Fm-3m Pb(111) on P63cm GdInO3(11-20) by r2SCAN+rVV10 (remark: this method failed a lab check: work of separation) => interfacial work of separation 0.776 J/m2